DFT results

BEEF-vdW on rev-vdW-DF2 geometries run on bare rutile SnO2(110), ordered monolayer of the phosphonic acid C8H19O3P (R-PO(OH)2 → RPO3H* + H*, R = octyl, H* on a surface anion) (remark: not checked against measurements; sensitive to the slab's thickness; a small difference, which magnifies errors; at one density or more, a proton has passed between the heads, so the equation gives their average form; at one density or more, protons moved, so the layer isn't quite the equation's product) finished: reaction energy per added molecule (on going from 2.33 to 3.11 per nm², negative if favourable) = -2.2 eV
optB88-vdW on rev-vdW-DF2 geometries run on bare Ta(110), ordered monolayer of the carboxylic acid C8H8O2 (R-COOH → RCOO* + ½ H2, R = benzyl) (remark: not checked against measurements; a small difference, which magnifies errors; at one density or more, a carboxylate has bent over, and binds through its carbon too) finished: reaction energy per added molecule (on going from 3.72 to 4.35 per nm², negative if favourable) = -2.3 eV, reaction energy per added molecule (on going from 4.35 to 5.21 per nm², negative if favourable) = -1.3 eV
r²SCAN+rVV10 on rev-vdW-DF2 geometries run on hydroxylated monoclinic ZrO2(-111), with 4.5 bridging OH per nm², ordered monolayer of the silanetriol C8H20O3Si (O-H* + R-Si(OH)3 → O-Si(OH)2R* + H2O, R = octyl) (remark: not checked against measurements; the silanes aren't cross-linked; a small difference, which magnifies errors; at one density or more, includes a rearrangement of the surface; at one density or more, protons moved, so the layer isn't quite the equation's product) finished: reaction energy per added molecule (on going from 2.25 to 4.51 per nm², negative if favourable) = -1.3 eV
rev-vdW-DF2 run on bare RuAl(110) surface, ordered monolayer of the carboxylic acid C13H23F3O2 (R-COOH → RCOO* + ½ H2, R = 12,12,12-trifluorododecyl) (remark: not checked against measurements; r2SCAN+rVV10's magnetism here may be an artefact; a small difference, which magnifies errors) finished: reaction energy per added molecule (on going from 3.19 to 3.99 per nm², negative if favourable) = -2.5 eV
rev-vdW-DF2 run on bare Ti(0001) substrate, ordered monolayer of the thiol C18H38S (R-SH → RS* + ½ H2, R = octadecyl) (remark: not checked against measurements; r2SCAN+rVV10's magnetism here may be an artefact; a small difference, which magnifies errors; at one density or more, without spin, though the layer may be magnetic) finished: reaction energy per added molecule (on going from 3.85 to 4.49 per nm², negative if favourable) = -3.4 eV, reaction energy per added molecule (on going from 4.49 to 5.39 per nm², negative if favourable) = -4.5 eV
r²SCAN+rVV10 on rev-vdW-DF2 geometries run on bare Rh(111) substrate, ordered monolayer of the carboxylic acid C9H18O2 (R-COOH → RCOO* + ½ H2, R = octyl) (remark: not checked against measurements; a small difference, which magnifies errors) finished: reaction energy per added molecule (on going from 4.02 to 4.60 per nm², negative if favourable) = -1.5 eV, reaction energy per added molecule (on going from 4.60 to 5.36 per nm², negative if favourable) = -1.3 eV
optB88-vdW on rev-vdW-DF2 geometries run on bare tetragonal SrTiO3(001), SrO-ended, ordered monolayer of the phosphonic acid C6H7O3P (R-PO(OH)2 → RPO3H* + H*, R = phenyl, H* on a surface anion) (remark: not checked against measurements; a small difference, which magnifies errors; at one density or more, protons moved, so the layer isn't quite the equation's product; at one density or more, includes a rearrangement of the surface) finished: reaction energy per added molecule (on going from 2.20 to 3.30 per nm², negative if favourable) = -2.4 eV
r²SCAN+rVV10 on rev-vdW-DF2 geometries run on uncovered (110) surface of TiO₂ with the rutile structure, ordered monolayer of the phosphonic acid C11H25O3P (R-PO(OH)2 → RPO3H* + H*, R = undecyl, H* on a surface anion) (remark: not checked against measurements; sensitive to the slab's thickness; a small difference, which magnifies errors; at one density or more, not every molecule is bonded to the surface; at one density or more, protons moved, so the layer isn't quite the equation's product) finished: reaction energy per added molecule (on going from 3.49 to 5.23 per nm², negative if favourable) = -1.9 eV
rev-vdW-DF2 run on hexagonal La₂O₃, clean (0001) surface, ordered monolayer of the carboxylic acid C19H38O2 (R-COOH → RCOO* + H*, R = octadecyl, H* on a surface anion) (remark: not checked against measurements; a small difference, which magnifies errors; at one density or more, includes a rearrangement of the surface) finished: reaction energy per added molecule (on going from 2.99 to 3.74 per nm², negative if favourable) = -3.9 eV, reaction energy per added molecule (on going from 3.74 to 4.99 per nm², negative if favourable) = -1.2 eV
optB88-vdW on rev-vdW-DF2 geometries run on bare RuO₂(110) surface, ordered monolayer of the carboxylic acid C5H10O2 (R-COOH → RCOO* + H*, R = butyl, H* on a surface anion) (remark: not checked against measurements; r2SCAN+rVV10's magnetism here may be an artefact; a small difference, which magnifies errors; at one density or more, not every molecule is bonded to the surface; at one density or more, protons moved, so the layer isn't quite the equation's product; at one density or more, without spin, though the layer may be magnetic) finished: reaction energy per added molecule (on going from 3.40 to 5.10 per nm², negative if favourable) = -1.1 eV
BEEF-vdW on rev-vdW-DF2 geometries run on bare Au(111), ordered monolayer of the amine C8H19N (R-NH2 → RNH2*, R = octyl) (remark: not checked against measurements; without the herringbone reconstruction; a small difference, which magnifies errors; at one density or more, not every molecule is bonded to the surface) finished: reaction energy per added molecule (on going from 3.92 to 4.58 per nm², negative if favourable) = -1.1 eV, reaction energy per added molecule (on going from 4.58 to 5.49 per nm², negative if favourable) = -0.5 eV
r²SCAN+rVV10 on rev-vdW-DF2 geometries run on bare AlN(101̄0) surface, ordered monolayer of the amine C8H19N (R-NH2 → RNH2*, R = octyl) (remark: not checked against measurements; a small difference, which magnifies errors; at one density or more, protons moved, so the layer isn't quite the equation's product) finished: reaction energy per added molecule (on going from 2.59 to 3.24 per nm², negative if favourable) = -3.3 eV, reaction energy per added molecule (on going from 3.24 to 4.32 per nm², negative if favourable) = -3.0 eV